Calculated properties

V3Co [Pm-3n], Ru substituting for Co, 1 in 8 by PBEsol -> average DOS within approximately ±0.4 eV of the Fermi level 0.993 states/eV per atom
Sc3HfAl8 [R3m], Y substituting for Sc (next to 12 Al, 1 Hf and 3 Sc), 1 in 12 by vdW-DF-cx -> average DOS within approximately ±0.4 eV of the Fermi level 0.502 states/eV per atom
ZnAgSrSi₂ [I-4m2], Al_Zn, 1 in every 5 substituted by HSE06 -> average DOS within approximately ±0.4 eV of the Fermi level 0.182 states/eV per atom
BaPdNiZn [R3m], Ca substituting for Ba, 1 in 8 by HSE06 -> average DOS within approximately ±0.4 eV of the Fermi level 0.359 states/eV per atom
CdCuPt₂Sc₄ [C2/m] by optPBE-vdW -> average DOS within approximately ±0.4 eV of the Fermi level 0.697 states/eV per atom
Sc₃Si₅ [P31m], neutral V_Si (3-fold site), calculated in a cell of 24 atoms by HSE06 -> average DOS within approximately ±0.4 eV of the Fermi level 0.295 states/eV per atom
HfWTi2O8 [P-4m2] by PBEsol -> average DOS within approximately ±0.4 eV of the Fermi level 0.217 states/eV per atom
Al₂ZnCu₂ [P2/c], Mg_Zn, 1 in every 6 substituted by HISS -> average DOS within approximately ±0.4 eV of the Fermi level 0.187 states/eV per atom